{"compound": "a-In-Zn-O (cation ratio In:Zn = 1:5)", "system": "O atom (bonded to 4 Zn; to 5 Zn without the defect; 3.51 Å from the defect) at interstitial H (charge +1; as a hydroxyl; nearest metals Zn at 2.4 Å, Zn at 2.6 Å, Zn at 2.6 Å, Zn at 2.8 Å and Zn at 2.9 Å)", "method": "r²SCAN", "remark": "not checked against measurements; a learned potential made the glass; includes a lasting rearrangement of the glass; without the cell's charged background, about 0.2 eV higher per unit of positive charge; with the core hole its sign may differ", "O 1s XPS binding energy shift (initial-state approximation) referenced to the mean of all O sites in the defect-free film [eV]": -0.11, "initial-state O 1s core-level shift (CLS) from the same atom's binding energy in the pristine structure [eV]": -0.31}
{"compound": "Ni3Si", "space_group": "Pm-3m", "system": "Pd migration by the vacancy mechanism, on Ni's site, paired with a vacancy of Ni", "method": "RPBE on r2SCAN geometries", "remark": "not checked against measurements; an upper bound; activation energies built on it missed their lab check", "migration energy for three-dimensional diffusion [eV]": 1.07, "E_saddle,max (solute hops) − E_min (solute–vacancy pair) [eV]": 0.70}